Compound; Symmetry; Theory; Result
C2H3CuN4S; P21/c; r²SCAN+rVV10; "exfoliation energy normalised by in-plane area 20.8 meV Å⁻²; exfoliation energy 27 meV per atom; ionization potential of the 2D sheet 3.38 eV; 1L electron affinity 1.19 eV"
AgHgI2; P-1; r²SCAN+rVV10; "exfoliation energy normalised by in-plane area 14.5 meV Å⁻²; exfoliation energy 67 meV per atom; ionization potential of the 2D sheet 6.00 eV"
Y2FeC; Immm; r²SCAN+rVV10; "exfoliation energy normalised by in-plane area 112.7 meV Å⁻²; exfoliation energy 371 meV per atom; monolayer density of states at the Fermi level 0.71 per eV per atom; work function W of the 2D sheet 3.57 eV; layer thickness between outermost atomic planes 3.31 angstrom"
C5H3ClCuN2O2; Pc; r²SCAN+rVV10; "exfoliation energy normalised by in-plane area 18.8 meV Å⁻²; exfoliation energy 21 meV per atom; ionization potential of the 2D sheet 6.36 eV; 1L electron affinity 4.75 eV"
OsOBrCl; Imm2; r²SCAN+rVV10; "exfoliation energy normalised by in-plane area 19.3 meV Å⁻²; exfoliation energy 66 meV per atom; vacuum level difference between the two sides of the monolayer 0.57 eV; layer thickness between outermost atomic planes 3.31 angstrom"
SrCaPd; P21/m; r²SCAN+rVV10; "exfoliation energy normalised by in-plane area 49.1 meV Å⁻²; exfoliation energy 211 meV per atom; monolayer density of states at the Fermi level 0.34 per eV per atom; work function W of the 2D sheet 2.77 eV; net moment μ_net of the free-standing layer 0.10 μB per formula unit"
PtInTe4; C2/m; r²SCAN+rVV10; "exfoliation energy normalised by in-plane area 27.4 meV Å⁻²; exfoliation energy 137 meV per atom; exfoliation energy E_exf with the layer frozen at its bulk geometry 37.5 meV Å⁻²; E_exf (lower-energy stacking) 31.7 meV Å⁻²; monolayer density of states at the Fermi level 0.26 per eV per atom"
AgAuBr2; C2/m; r²SCAN+rVV10; "exfoliation energy normalised by in-plane area 15.3 meV Å⁻²; exfoliation energy 67 meV per atom; ionization potential of the 2D sheet 6.32 eV"
TeSe2; P-3m1; r²SCAN+rVV10; "exfoliation energy normalised by in-plane area 20.6 meV Å⁻²; exfoliation energy 92 meV per atom; ionization potential of the 2D sheet 5.73 eV"
BiI3 (bismuth triiodide); P-31m; r²SCAN+rVV10; "exfoliation energy normalised by in-plane area 11.5 meV Å⁻²; exfoliation energy 70 meV per atom; E_exf (lower-energy stacking) 12.0 meV Å⁻²"
GaCl (gallium monochloride); C2/m; r²SCAN+rVV10; "exfoliation energy normalised by in-plane area 10.8 meV Å⁻²; exfoliation energy 55 meV per atom; ionization potential of the 2D sheet 4.88 eV; 1L electron affinity 3.89 eV; layer thickness between outermost atomic planes 3.42 angstrom"
BiSbBr6; C2; r²SCAN+rVV10; "exfoliation energy normalised by in-plane area 11.1 meV Å⁻²; exfoliation energy 60 meV per atom; ionization potential of the 2D sheet 6.96 eV"
C16H22Fe3N2O20P4; P-1; r²SCAN+rVV10; "exfoliation energy normalised by in-plane area 23.2 meV Å⁻²; exfoliation energy 32 meV per atom; ionization potential of the 2D sheet 3.02 eV; 1L electron affinity 2.93 eV"
TcOCl2; Immm; r²SCAN+rVV10; "exfoliation energy normalised by in-plane area 16.6 meV Å⁻²; exfoliation energy 52 meV per atom; monolayer density of states at the Fermi level 0.39 per eV per atom; work function W of the 2D sheet 5.70 eV; layer thickness between outermost atomic planes 3.47 angstrom"
HgAs2; C2/m; r²SCAN+rVV10; "exfoliation energy normalised by in-plane area 25.7 meV Å⁻²; exfoliation energy 169 meV per atom; E_exf (lower-energy stacking) 31.6 meV Å⁻²"
Ba6Pt2Cu; C2/m; r²SCAN+rVV10; "exfoliation energy normalised by in-plane area 31.1 meV Å⁻²; exfoliation energy 189 meV per atom; E_exf (lower-energy stacking) 31.6 meV Å⁻²; monolayer density of states at the Fermi level 0.86 per eV per atom; work function W of the 2D sheet 2.62 eV"